Mo$_{4}$S$_{4}$Se$_{3}$Te (space group Pm) by rev-vdW-DF2 => E$_{f}$ -0.79 eV per atom
CoCu$_{4}$IrNi$_{2}$ (space group Pc), m/n superlattice, m = 2, n = 2 by GGA-PBE => E$_{f}$ 0.04 eV per atom
CoGe$_{2}$Ni$_{2}$PdSi$_{2}$ (space group Pmm2), m/n superlattice, m = 2, n = 2 by r²SCAN => E$_{f}$ -0.24 eV per atom
WS2, sheet by r2SCAN+rVV10 => E$_{f}$ -0.93 eV per atom
Ag$_{3}$Li (space group P6$_{3}$/mmc) by PET-MAD-S 1.6 (machine-learned potential) => E$_{f}$ -0.11 eV per atom
MnFeCo2Pd2Ni2 (space group Pmmm), 1 + 1 superlattice by SevenNet-l3i5 (machine-learned potential) => E$_{f}$ 0.03 eV per atom
PdPtSi$_{2}$ (space group P2$_{1}$/m) by MACE-MPA-0 (machine-learned potential) => E$_{f}$ -0.63 eV per atom
SnPbSi2CGe3 (space group Pm), 2 + 2 superlattice by GGA-PBEsol => E$_{f}$ 0.31 eV per atom
Sn4SSeTe2 (space group Pm) by rSCAN (remark: doubtful: it includes the strain energy of another functional's geometry) => E$_{f}$ -0.33 eV per atom
Al$_{2}$AsIn$_{2}$P$_{2}$Sb (space group Pmm2), m/n superlattice, m = 2, n = 2 by DFT-LDA => E$_{f}$ -0.30 eV per atom
Ge$_{4}$Si$_{2}$SnTi (space group P$\bar{4}$2m), m/n superlattice, m = 1, n = 1 by PET-MAD-S 1.6 (machine-learned potential) => E$_{f}$ 0.18 eV per atom
Ag$_{4}$AlMgSc$_{2}$ (space group P4/mmm), m/n superlattice, m = 1, n = 1 by GGA-PBEsol => E$_{f}$ -0.34 eV per atom